First-principles data

Crystal, Symmetry, System, Functional, Remark, Result
Ge2Ga2Te5, "P-3m1, #164", -, DFT (LDA), -, D(E) averaged from about 0.2 eV below to about 0.2 eV above EF 0.398 states/eV per atom
In3GaSe3S, "P3m1, #156", under biaxial strain of +2.4% in the (0001) plane, PBE+D3(BJ), -, atomic volume 28 Å³ per atom
Ni2AuIn3, "Cmmm, #65", under uniaxial strain of +2% in the [010] direction, PET-OMat-S (machine-learned potential), -, strain energy 2.285 meV atom⁻¹; uniaxial normal stress (compression negative) 1.931 GPa
SnSiO4, Cmmm, -1.5% biaxial strain in the (100) plane, DFT (PBEsol), without LO-TO splitting, top zone-centre optical mode 858 1/cm
Hf2Nb2CrN5, "R3m, #160", "-4.5% biaxial strain parallel to (0001), zero out-of-plane strain", DFT (PBEsol), doubtful, spin polarisation near the Fermi level -7.30 %
ordered Cd0.4Zn0.6Se, "R3m, #160", -, DFT (PBEsol), -, theoretical lowest direct bandgap 0.671 eV
Eu6CdIn, "P-6m2, #187", -, DFT (PBEsol), -, magnetic moment per atom 5.5 Bohr magnetons per atom
BiSbSeTe2, P21/m, +1.6% biaxial strain in the (010) plane, PBE+D3(BJ), -, lattice parameter a 7.505 Å; b-axis length 4.225 Å; lattice constant c 10.31 Å; ρ_calc 6.967 g/cc; average nearest-neighbor distance ⟨dNN⟩ 2.902 Å; minimum distance from Sb to its nearest neighbors 2.718 Å